DFT results

| Formula | Symmetry | Functional | zz component of the Zr electric-field-gradient tensor in its principal axis system [×10²¹ V/m²] | Zr-site field-gradient asymmetry parameter | Absolute value of eQV_zz/h at the zirconium nucleus [MHz] | Highest nuclear quadrupole resonance frequency of zirconium [MHz] | zz component of the Sn electric-field-gradient tensor in its principal axis system [×10²¹ V/m²] | Sn-site field-gradient asymmetry parameter |
|---|---|---|---|---|---|---|---|---|
| Zr2Ru5SnSi2 | P4/mbm | r2SCAN | 4.82 | 0.91 | 20.5 | 5.51 | 10.2 | 0.00 |